Task: estimate the r²SCAN+U result for SrMn2O(PO4)2 in C2.
Answer: volume 13 Å3/atom

Task: estimate the r2SCAN meta-GGA result for Al2OTi6 in Fm-3m.
Answer: volume 15 Å3/atom